- tetragonal Ti-Pd compound Ti<sub>4</sub>Pd (I4/mmm): OFR2 density of states within about 0.2 eV of the Fermi level 1.327 states/eV per atom
- rhombohedral Sc<sub>3</sub>S<sub>2</sub> (scandium sulfide) (R-3m), +2.25% shear strain between [11-20] and [0001]: HSE06 density of states within about 0.2 eV of the Fermi level 0.571 states/eV per atom, energy relative to the unstrained cell 1.855 meV/atom, shear stress 1.354 GPa
- orthorhombic ordered Hf<sub>0.5</sub>Ti<sub>0.5</sub>Si (Amm2): HSE06 density of states within about 0.2 eV of the Fermi level 0.239 states/eV per atom, mean Fermi velocity 4.600 10⁵ m/s
- L12 Rh<sub>3</sub>Ta, +2.4% uniaxial strain along [001], other dimensions held: PBEsol density of states within about 0.2 eV of the Fermi level 0.547 states/eV per atom, mean Fermi velocity 5.160 10⁵ m/s, energy relative to the unstrained cell 11.46 meV/atom, uniaxial stress, positive in tension 10.44 GPa
- tetragonal Hf-Fe-Ga compound HfFeGa<sub>5</sub> (P4/mmm), -2.4% uniaxial strain along [100]: HSE06 density of states within about 0.2 eV of the Fermi level 0.245 states/eV per atom, energy relative to the unstrained cell 5.788 meV/atom, uniaxial stress, positive in tension -5.059 GPa
- tetragonal Ta-Cu compound TaCu<sub>3</sub> (P4/mmm): BEEF-vdW density of states within about 0.2 eV of the Fermi level 0.613 states/eV per atom, mean Fermi velocity 4.977 10⁵ m/s
- NiCuAl2 (Cm): optB86b-vdW density of states within about 0.2 eV of the Fermi level 0.231 states/eV per atom, mean Fermi velocity 8.383 10⁵ m/s
- trigonal NbMoGe<sub>2</sub> (niobium molybdenum germanide) (P3m1): PBEsol density of states within about 0.2 eV of the Fermi level 0.538 states/eV per atom, shear modulus (Hill average) 47.95 GPa, Young's modulus (Hill average) 132.1 GPa, elastic constant C11 182.0 GPa, elastic constant C12 159.1 GPa, elastic constant C13 178.2 GPa
- HfCdGa2 (P4/mmm): MS-PBEl density of states within about 0.2 eV of the Fermi level 0.323 states/eV per atom, mean Fermi velocity 7.751 10⁵ m/s
- rhombohedral Ba-Ca-Au-Ga compound BaCaAuGa (R3m), on the lattice of BaCaIrGa: r2SCAN+SOC density of states within about 0.2 eV of the Fermi level 0.803 states/eV per atom
- tetragonal W-Pd-Ag compound WPd<sub>2</sub>Ag (P4/mmm): r²SCAN density of states within about 0.2 eV of the Fermi level 0.473 states/eV per atom, mean Fermi velocity 6.156 10⁵ m/s, Drude plasma energy (mean over directions) 6.156 eV, Drude plasma energy (in the basal plane) 6.514 eV, Drude plasma energy (along c) 5.370 eV, resistivity times mean free path, ρλ (mean over directions) 9.699 10⁻¹⁶ Ω m²
- orthorhombic Mn<sub>5</sub>Ge (manganese germanide) (Cmmm): WC (remark: doubtful) density of states within about 0.2 eV of the Fermi level 1.112 states/eV per atom, spin polarisation near the Fermi level 8.76 %, largest spin moment on one atom 2.348 μB
- rhombohedral Al<sub>3</sub>InN<sub>3</sub>As (R3m), +0.75% biaxial strain in the (0001) plane: HSE12s+SOC density of states within about 0.2 eV of the Fermi level 0.079 states/eV per atom, energy relative to the unstrained cell 1.533 meV/atom, mean in-plane stress, positive in tension 2.150 GPa
- cubic Sc-Ir-Co-In compound ScIrCoIn (F-43m): r²SCAN density of states within about 0.2 eV of the Fermi level 0.362 states/eV per atom, mean Fermi velocity 2.865 10⁵ m/s
- tetragonal Cd-Zn-Ga compound Cd<sub>4</sub>ZnGa (P4/mmm): HSE06 density of states within about 0.2 eV of the Fermi level 0.295 states/eV per atom
- MoNi2 (Cmcm), on the lattice of MoRh2: HSE06 density of states within about 0.2 eV of the Fermi level 0.650 states/eV per atom